tetragonal Sr-Rh-Ga compound SrRhGa [No. 129] was studied in HSE, where its density of states within about 0.2 eV of the Fermi level equals 0.159 states/eV per atom, its shear modulus (Hill average) equals 28.92 GPa, its Young's modulus (Hill average) equals 68.99 GPa, its elastic constant C11 equals 116.6 GPa, its elastic constant C12 equals 38.20 GPa and its elastic constant C13 equals 18.15 GPa.

tetragonal Y-Mg-In compound Y3Mg2In [No. 123] was studied in optB88-vdW, where its density of states within about 0.2 eV of the Fermi level equals 1.068 states/eV per atom.

trigonal SnK2STe2 [No. 156] was studied in GGA-PBEsol, where its density of states within about 0.2 eV of the Fermi level equals 0.659 states/eV per atom, its elastic constant C11 equals 27.60 GPa, its elastic constant C12 equals 27.47 GPa, its elastic constant C13 equals 18.64 GPa, its elastic constant C33 equals 55.80 GPa and its elastic constant C44 equals 16.85 GPa.

orthorhombic PbCdCu2S2Se2 [No. 42] was studied in LDA, where its density of states within about 0.2 eV of the Fermi level equals 0.250 states/eV per atom.